At the ωB97M-V/SMD//B3LYP-D4 level, the aqueous cleavage of the Si-C bond of SiF3-CH=CH2 (a cluster model of a low-k film, as made or after a plasma) by water (associative mechanism in pure water, 3 extra explicit H2O, alternative to the lowest-energy path found) (remark: this method missed its lab check) shows a maximum Gibbs energy rise from the reactants or any minimum to a later transition state at 25 °C of 121.0 kJ/mol.